Computed values

ZnSnSb2(100) [I-42d] covered by LaGa2(10-12) [P6/mmm], fit 2
functional: r2SCAN+rVV10
remark: this method failed a lab check: work of separation
work of separation (WoS): 1.52 J/m^2

Si(100) [Fd-3m] covered by LiBr(100) [Fm-3m], fit 2
functional: r2SCAN+rVV10
work of separation (WoS): 0.368 J/m^2
shortest distance across the interface: 2.49 angstrom
interface dipole (ID): -1.04 eV

P42/mnm TaO2(100) on P-3m1 ZrSe2(0001)
functional: r2SCAN+rVV10
remark: this method failed a lab check: work of separation
work of separation (WoS): 0.272 J/m^2

Pbcn W2C(111) on I4/mmm Ca2ZnN2(001)
functional: r2SCAN+rVV10
remark: this method failed a lab check: work of separation
work of separation (WoS): 2.68 J/m^2

R-3c PrAlO3(11-20) on Fd-3m Si(110), fit 2
functional: r2SCAN+rVV10
work of separation (WoS): 2.24 J/m^2
shortest distance across the interface: 1.74 angstrom
interface dipole (ID): -2.40 eV

NbAu2(10-10) [P6/mmm] covered by Ir3Si4(100) [Pnma]
functional: r2SCAN+rVV10
work of separation (WoS): 4.05 J/m^2
shortest distance across the interface: 2.43 angstrom
contact potential difference: 0.354 eV

BaO(100) [Fm-3m] covered by ZnSe(110) [F-43m], fit 2
functional: r2SCAN+rVV10
work of separation (WoS): 0.619 J/m^2
shortest distance across the interface: 1.91 angstrom
interface dipole (ID): 2.78 eV

Ca2PI(10-14) [R-3m] covered by PbSe(100) [Fm-3m]
functional: r2SCAN+rVV10
work of separation (WoS): 0.990 J/m^2
shortest distance across the interface: 2.80 angstrom
interface dipole (ID): 0.569 eV

SnS(100) [Pnma] covered by GaP(110) [F-43m], fit 2
functional: r2SCAN+rVV10
work of separation (WoS): 0.310 J/m^2
shortest distance across the interface: 3.05 angstrom
interface dipole (ID): 0.235 eV

BaO(100) [Fm-3m] covered by SnSe2(0001) [P-3m1]
functional: r2SCAN+rVV10
work of separation (WoS): 0.446 J/m^2
shortest distance across the interface: 3.43 angstrom
interface dipole (ID): 1.98 eV

BN(0001) [P6_3/mmc] covered by LaMg3(111) [Fm-3m]
functional: r2SCAN+rVV10
remark: this method failed a lab check: work of separation
work of separation (WoS): 0.433 J/m^2

RuSb2(010) [Pnnm] covered by MgMoN2(0001) [P6_3/mmc]
functional: r2SCAN+rVV10
work of separation (WoS): 1.27 J/m^2
shortest distance across the interface: 2.76 angstrom
interface dipole (ID): -1.54 eV

Ti2N(110) [P4_2/mnm] covered by Al(111) [Fm-3m], fit 3
functional: r2SCAN+rVV10
work of separation (WoS): 3.36 J/m^2
shortest distance across the interface: 2.61 angstrom
contact potential difference: 0.757 eV

Pm-3m LaCd(110) on Pnma CaZrO3(100)
functional: r2SCAN+rVV10
remark: this method failed a lab check: work of separation
work of separation (WoS): 1.56 J/m^2

HfO2(110) [Pca2_1] covered by Au(111) [Fm-3m], fit 3
functional: r2SCAN+rVV10
remark: this method failed a lab check: work of separation
work of separation (WoS): 1.10 J/m^2

Ru(10-11) [P6_3/mmc] covered by ZrSiSe(001) [P4/nmm]
functional: r2SCAN+rVV10
work of separation (WoS): 2.06 J/m^2
shortest distance across the interface: 2.48 angstrom
contact potential difference: -0.108 eV

Hf2N2S(0001) [P-3m1] covered by SrO(100) [Fm-3m], fit 2
functional: r2SCAN+rVV10
work of separation (WoS): 1.04 J/m^2
shortest distance across the interface: 1.99 angstrom
interface dipole (ID): -3.43 eV

CsHgF3(110) [Pm-3m] covered by CsAgO(101) [I4/m]
functional: r2SCAN+rVV10
work of separation (WoS): 0.473 J/m^2
shortest distance across the interface: 2.05 angstrom
interface dipole (ID): -2.71 eV

Gd2O3(110) [Ia-3] covered by Ca3WO6(010) [P2_1/c]
functional: r2SCAN+rVV10
work of separation (WoS): 1.53 J/m^2
shortest distance across the interface: 2.21 angstrom
interface dipole (ID): 0.961 eV

F-43m TiNiSn(110) on Fd-3m ZnAl2O4(110)
functional: r2SCAN+rVV10
work of separation (WoS): 2.20 J/m^2
shortest distance across the interface: 1.83 angstrom
interface dipole (ID): -0.428 eV

Hf(10-11) [P6_3/mmc] covered by ZrSi2(001) [Cmcm]
functional: r2SCAN+rVV10
work of separation (WoS): 3.87 J/m^2
shortest distance across the interface: 2.64 angstrom
contact potential difference: 0.398 eV

C2/m TaSb2(001) on Pnma NiGe(011)
functional: r2SCAN+rVV10
work of separation (WoS): 2.64 J/m^2
shortest distance across the interface: 2.54 angstrom
contact potential difference: -1.08 eV

Cu(111) [Fm-3m] covered by ZrB12(111) [Fm-3m]
functional: r2SCAN+rVV10
work of separation (WoS): 3.96 J/m^2
shortest distance across the interface: 2.09 angstrom
contact potential difference: 1.29 eV

CdSe(10-10) [P6_3mc] covered by SnSe(010) [Cmcm]
functional: r2SCAN+rVV10
work of separation (WoS): 0.348 J/m^2
shortest distance across the interface: 2.99 angstrom
interface dipole (ID): -0.502 eV